With r2SCAN, we obtain for Mg$_{2}$CrMoO$_{8}$ (I$\bar{4}$m2, #119) (remark: doubtful) an effective mass of electrons of 2.64 mₑ. With LDA, we obtain for ordered Sc$_{0.6}$In$_{0.4}$N (I4/mmm, #139) (+1.5% uniaxial strain along [001]) a computed minimum direct band gap of 0.477 eV. With HSE06@PBE, we obtain for ordered Ga$_{0.5}$Al$_{0.5}$P$_{0.75}$As$_{0.25}$ (Pm, #6) (+3.6% biaxial strain in the (100) plane, other dimensions held) a computed minimum direct band gap of 1.720 eV. Calculations on ordered Ta$_{0.25}$Nb$_{0.75}$Bi (Pmm2, #25) (+2% uniaxial strain along [001], other dimensions held) with PBE yield a mean nearest-neighbour distance of 2.905 Å, a shortest Bi–X distance (X in the first shell) of 2.902 Å and a first-shell Bi bond distance (max.) of 2.913 Å. With PET-OMAD-S+D3(BJ) (machine-learned potential), we obtain for ordered WS$_{1.25}$Se$_{0.75}$ (P3m1, #156) (-3% biaxial strain in the (0001) plane, other dimensions held) a strain energy E$_{s}$ of 32.03 meV/atom and an average in-plane stress (tensile positive) of -10.47 GPa. Calculations on CdMnSSe (R3m) with MACE-MPA-0 (machine-learned potential) (remark: not the ground state) yield a lowest ω$_{opt}$(Γ) (< 0 if imaginary) of 72.37 1/cm. Calculations on ordered Rb$_{0.4}$K$_{0.6}$Cl (C2/m, #12) with WC (remark: doubtful) yield a harmonic mean of the directional hole effective masses of 1.311 mₑ. Calculations on ordered Na$_{0.5}$Li$_{0.5}$MnS$_{2}$ (Pmm2, #25) (-0.5% biaxial strain in the (001) plane) with PBE (remark: not the ground state) yield a D(E) averaged from about 0.2 eV below to about 0.2 eV above E$_{F}$ of 0.444 states/eV per atom, a highest spin magnetic moment among all atomic sites of 3.748 μB, a strain energy E$_{s}$ of 0.334 meV/atom and an average in-plane stress (tensile positive) of -0.385 GPa.